DFT results

With DFT (r2SCAN), we obtain for Ca<sub>3</sub>LaP<sub>3</sub> [No. 198] a vibrational free energy (50 K) of 33 meV/atom, a vibrational free energy (100 K) of 30 meV/atom, a vibrational free energy (200 K) of 13 meV/atom, a vibrational free energy (298 K) of -15 meV/atom, a vibrational free energy (600 K) of -142 meV/atom and a vibrational free energy (1000 K) of -371 meV/atom.
Calculations on CoZr<sub>2</sub>S<sub>4</sub> [No. 8] with DFT (r2SCAN) yield a vibrational free energy (50 K) of 42 meV/atom, a vibrational free energy (100 K) of 39 meV/atom, a vibrational free energy (200 K) of 26 meV/atom, a vibrational free energy (298 K) of 2 meV/atom, a vibrational free energy (600 K) of -111 meV/atom and a vibrational free energy (1000 K) of -319 meV/atom.
Calculations on SrC<sub>2</sub>O<sub>2</sub>N<sub>2</sub> [No. 161] with DFT (r2SCAN) yield a vibrational free energy (50 K) of 120 meV/atom, a vibrational free energy (100 K) of 118 meV/atom, a vibrational free energy (200 K) of 109 meV/atom, a vibrational free energy (298 K) of 95 meV/atom, a vibrational free energy (600 K) of 25 meV/atom and a vibrational free energy (1000 K) of -114 meV/atom.
With DFT (r2SCAN), we obtain for antipovite (Cu<sub>5</sub>O<sub>2</sub>(PO<sub>4</sub>)<sub>2</sub>) a vibrational free energy (50 K) of 79 meV/atom, a vibrational free energy (100 K) of 77 meV/atom, a vibrational free energy (200 K) of 68 meV/atom, a vibrational free energy (298 K) of 51 meV/atom, a vibrational free energy (600 K) of -32 meV/atom and a vibrational free energy (1000 K) of -196 meV/atom.
With r²SCAN+U, we obtain for MgNiSi<sub>2</sub>O<sub>6</sub> [No. 15] a vibrational free energy (50 K) of 91 meV/atom, a vibrational free energy (100 K) of 90 meV/atom, a vibrational free energy (200 K) of 85 meV/atom, a vibrational free energy (298 K) of 74 meV/atom, a vibrational free energy (600 K) of 9 meV/atom and a vibrational free energy (1000 K) of -128 meV/atom.
Calculations on Sr<sub>2</sub>CaMgSe<sub>4</sub> [No. 10] with r²SCAN+rVV10 yield a vibrational free energy (50 K) of 25 meV/atom, a vibrational free energy (100 K) of 20 meV/atom, a vibrational free energy (200 K) of -2 meV/atom, a vibrational free energy (298 K) of -36 meV/atom, a vibrational free energy (600 K) of -182 meV/atom and a vibrational free energy (1000 K) of -437 meV/atom.
Calculations on Cu<sub>2</sub>C<sub>3</sub>S<sub>3</sub> [No. 2] with DFT (r2SCAN) yield a vibrational free energy (50 K) of 85 meV/atom, a vibrational free energy (100 K) of 83 meV/atom, a vibrational free energy (200 K) of 71 meV/atom, a vibrational free energy (298 K) of 52 meV/atom, a vibrational free energy (600 K) of -38 meV/atom and a vibrational free energy (1000 K) of -210 meV/atom.
With r²SCAN+rVV10, we obtain for CrP<sub>2</sub>S<sub>7</sub> [No. 5] a vibrational free energy (50 K) of 48 meV/atom, a vibrational free energy (100 K) of 45 meV/atom, a vibrational free energy (200 K) of 29 meV/atom, a vibrational free energy (298 K) of 5 meV/atom, a vibrational free energy (600 K) of -108 meV/atom and a vibrational free energy (1000 K) of -317 meV/atom.
Calculations on BaLa<sub>2</sub>IrO<sub>6</sub>(O<sub>2</sub>) [No. 10] with DFT (r2SCAN) yield a vibrational free energy (50 K) of 57 meV/atom, a vibrational free energy (100 K) of 55 meV/atom, a vibrational free energy (200 K) of 43 meV/atom, a vibrational free energy (298 K) of 23 meV/atom, a vibrational free energy (600 K) of -78 meV/atom and a vibrational free energy (1000 K) of -267 meV/atom.
With DFT (r2SCAN), we obtain for Ga<sub>3</sub>SiCN<sub>3</sub> [No. 6] a vibrational free energy (50 K) of 87 meV/atom, a vibrational free energy (100 K) of 86 meV/atom, a vibrational free energy (200 K) of 81 meV/atom, a vibrational free energy (298 K) of 69 meV/atom, a vibrational free energy (600 K) of 3 meV/atom and a vibrational free energy (1000 K) of -138 meV/atom.
With DFT (r2SCAN), we obtain for BiCuOS [No. 129] a vibrational free energy (50 K) of 34 meV/atom, a vibrational free energy (100 K) of 29 meV/atom, a vibrational free energy (200 K) of 8 meV/atom, a vibrational free energy (298 K) of -23 meV/atom, a vibrational free energy (600 K) of -160 meV/atom and a vibrational free energy (1000 K) of -400 meV/atom.
With r²SCAN+U, we obtain for BaMn<sub>2</sub>O(PO<sub>4</sub>)<sub>2</sub> [No. 5] a vibrational free energy (50 K) of 84 meV/atom, a vibrational free energy (100 K) of 82 meV/atom, a vibrational free energy (200 K) of 73 meV/atom, a vibrational free energy (298 K) of 58 meV/atom, a vibrational free energy (600 K) of -22 meV/atom and a vibrational free energy (1000 K) of -181 meV/atom.
With DFT (r2SCAN), we obtain for CaGeS2 [Pmc21] a vibrational free energy (50 K) of 34 meV/atom, a vibrational free energy (100 K) of 31 meV/atom, a vibrational free energy (200 K) of 14 meV/atom, a vibrational free energy (298 K) of -14 meV/atom, a vibrational free energy (600 K) of -141 meV/atom and a vibrational free energy (1000 K) of -369 meV/atom.
Calculations on Ba3P3N7 [P2/c] with DFT (r2SCAN) yield a vibrational free energy (50 K) of 86 meV/atom, a vibrational free energy (100 K) of 84 meV/atom, a vibrational free energy (200 K) of 75 meV/atom, a vibrational free energy (298 K) of 59 meV/atom, a vibrational free energy (600 K) of -21 meV/atom and a vibrational free energy (1000 K) of -179 meV/atom.
With DFT (r2SCAN), we obtain for RuGa2 [Fddd] a vibrational free energy (50 K) of 33 meV/atom, a vibrational free energy (100 K) of 31 meV/atom, a vibrational free energy (200 K) of 15 meV/atom, a vibrational free energy (298 K) of -12 meV/atom, a vibrational free energy (600 K) of -137 meV/atom and a vibrational free energy (1000 K) of -362 meV/atom.
With DFT (r2SCAN), we obtain for NbMnSi [P-62m] a vibrational free energy (50 K) of 47 meV/atom, a vibrational free energy (100 K) of 45 meV/atom, a vibrational free energy (200 K) of 34 meV/atom, a vibrational free energy (298 K) of 14 meV/atom, a vibrational free energy (600 K) of -88 meV/atom and a vibrational free energy (1000 K) of -282 meV/atom.
With DFT (r2SCAN), we obtain for CoInCrS3 [P21/m] a vibrational free energy (50 K) of 36 meV/atom, a vibrational free energy (100 K) of 31 meV/atom, a vibrational free energy (200 K) of 12 meV/atom, a vibrational free energy (298 K) of -17 meV/atom, a vibrational free energy (600 K) of -148 meV/atom and a vibrational free energy (1000 K) of -381 meV/atom.
Calculations on RbK2Br3 [P-3m1] with r²SCAN+rVV10 yield a vibrational free energy (50 K) of 15 meV/atom, a vibrational free energy (100 K) of 6 meV/atom, a vibrational free energy (200 K) of -27 meV/atom, a vibrational free energy (298 K) of -72 meV/atom, a vibrational free energy (600 K) of -254 meV/atom and a vibrational free energy (1000 K) of -555 meV/atom.
With r²SCAN+U, we obtain for BaCo(PO<sub>4</sub>)<sub>2</sub> [No. 148] a vibrational free energy (50 K) of 89 meV/atom, a vibrational free energy (100 K) of 87 meV/atom, a vibrational free energy (200 K) of 79 meV/atom, a vibrational free energy (298 K) of 65 meV/atom, a vibrational free energy (600 K) of -9 meV/atom and a vibrational free energy (1000 K) of -160 meV/atom.
With DFT (r2SCAN), we obtain for BeZnGe<sub>2</sub>As<sub>4</sub> [No. 121] a vibrational free energy (50 K) of 40 meV/atom, a vibrational free energy (100 K) of 37 meV/atom, a vibrational free energy (200 K) of 21 meV/atom, a vibrational free energy (298 K) of -4 meV/atom, a vibrational free energy (600 K) of -124 meV/atom and a vibrational free energy (1000 K) of -342 meV/atom.
Calculations on GaAsO4 [C2221] with DFT (r2SCAN) yield a vibrational free energy (50 K) of 78 meV/atom, a vibrational free energy (100 K) of 75 meV/atom, a vibrational free energy (200 K) of 65 meV/atom, a vibrational free energy (298 K) of 48 meV/atom, a vibrational free energy (600 K) of -39 meV/atom and a vibrational free energy (1000 K) of -207 meV/atom.
Calculations on AgCu<sub>2</sub>SbSe<sub>4</sub> [No. 121] with DFT (r2SCAN) yield a vibrational free energy (50 K) of 22 meV/atom, a vibrational free energy (100 K) of 15 meV/atom, a vibrational free energy (200 K) of -12 meV/atom, a vibrational free energy (298 K) of -50 meV/atom, a vibrational free energy (600 K) of -212 meV/atom and a vibrational free energy (1000 K) of -486 meV/atom.
Calculations on RbBiTe2 [R-3m] with r²SCAN+rVV10 yield a vibrational free energy (50 K) of 12 meV/atom, a vibrational free energy (100 K) of 3 meV/atom, a vibrational free energy (200 K) of -33 meV/atom, a vibrational free energy (298 K) of -81 meV/atom, a vibrational free energy (600 K) of -272 meV/atom and a vibrational free energy (1000 K) of -585 meV/atom.
With DFT (r2SCAN), we obtain for LaPdIrO<sub>6</sub> [No. 163] a vibrational free energy (50 K) of 63 meV/atom, a vibrational free energy (100 K) of 61 meV/atom, a vibrational free energy (200 K) of 50 meV/atom, a vibrational free energy (298 K) of 32 meV/atom, a vibrational free energy (600 K) of -61 meV/atom and a vibrational free energy (1000 K) of -239 meV/atom.